Computed values

r²SCAN+rVV10 with HSE06 band edges run on InGeTe3 (R-3, rhombohedral), O_Te defect finished: (0/-2) defect level above the top of the valence band = 1.13 eV, (0/-2) defect level below the bottom of the conduction band = 0.02 eV
HSE06 run on BaTeO3 (P21/m), interstitial O finished: (+1/0) defect level above the top of the valence band = 1.04 eV, (+1/0) defect level below the bottom of the conduction band = 2.86 eV, (0/-1) defect level above the top of the valence band = 1.72 eV, (0/-1) defect level below the bottom of the conduction band = 2.17 eV, (-1/-2) defect level above the top of the valence band = 2.34 eV, (-1/-2) defect level below the bottom of the conduction band = 1.56 eV
r²SCAN with HSE06 band edges run on La2YRhO6 (P21/c, monoclinic), V_La defect, Δμ at the growth limit of lowest defect ΔHf (remark: further charges may be stable) finished: ΔEf(q = -2) with the Fermi energy at the VBM = 3.85 eV, ΔEf(q = -3) with the Fermi energy at the VBM = 5.11 eV
r²SCAN+rVV10 with HSE06 band edges run on SrThBr6 (Pmma), Y on Th's site, in the growth that favours it most (remark: further charges may be stable) finished: ΔEf(q = 0) with the Fermi energy at the VBM = 1.44 eV, ΔEf(q = -1) with the Fermi energy at the VBM = 2.34 eV
r²SCAN with HSE06 band edges run on polar orthorhombic ZrO2, Si_Zr defect (remark: further charges may be stable) finished: (+4/+3) defect level below the bottom of the conduction band = 4.81 eV, (+3/+2) defect level above the top of the valence band = 0.74 eV, (+3/+2) defect level below the bottom of the conduction band = 4.76 eV, (+2/0) defect level above the top of the valence band = 1.11 eV, (+2/0) defect level below the bottom of the conduction band = 4.38 eV, (0/-1) defect level above the top of the valence band = 4.79 eV
HSE06 run on Ba2B4Se13 (P21/c, monoclinic), Br_Se defect, 4e Wyckoff site, (x, y, z) = (0.46, 0.23, 0.94) finished: (+1/0) defect level above the top of the valence band = 0.88 eV, (+1/0) defect level below the bottom of the conduction band = 1.37 eV, (0/-1) defect level above the top of the valence band = 0.94 eV, (0/-1) defect level below the bottom of the conduction band = 1.31 eV
r²SCAN with HSE06 band edges run on SrSeO3 (P21/m, monoclinic), Er_Sr defect, Δμ at the growth limit of lowest defect ΔHf finished: defect formation energy E^f for a mid-gap Fermi level = 1.08 eV
r²SCAN with HSE06 band edges run on AgCd2GaS4 (I-42m, tetragonal), Sr_Ag defect, Δμ at the growth limit of lowest defect ΔHf finished: defect formation energy E^f for a mid-gap Fermi level = 1.06 eV